First-principles data

## Ho3GaS6 (Cmc21)
DFT (r2SCAN) results
effective mass of electrons along the crystallographic b axis: 0.85 m0
me* along c: 0.86 m0
electron effective mass along a: 0.86 m0

## C13H9ClF5N (Pc)
r²SCAN+rVV10 results
effective mass mn* for electrons 5° away from the c axis: 1.4 m0
effective mass of electrons along the crystallographic b axis: 1.4 m0
electron effective mass at 5° from the normal to the bc plane: 6.4 m0